DFT results

formula, space group, method, electron density of states mass [m_e], effective density of conduction states at 300 K [per cm³], distance to the next conduction band [eV], hole mass [m_e], hole density of states mass [m_e], effective density of valence states at 300 K [per cm³]
Li3LaSm2Se6, "C2/m, No. 12", r2SCAN meta-GGA, 1.1, 3.1e+19, 0.40, 0.83, 1.9, 6.3e+19